Calculations on spinel Y2ZnS4 with HSE06 yield a computed band gap of 1.64 eV.
Calculations on TaNiB2 (Pnma) with r2SCAN yield a bulk modulus of 302 GPa.